Computed values

When orthorhombic AgCu<sub>2</sub>AlIn<sub>3</sub> [Amm2] is calculated with r2SCAN meta-GGA, the average distance d<sub>avg</sub> from In to the 12 nearest atoms is 3.091 Å.

We ran r2SCAN meta-GGA on monoclinic Ag<sub>8</sub>In<sub>3</sub> [C2/m] and found that its average distance d<sub>avg</sub> from In to the 12 nearest atoms is 2.973 Å.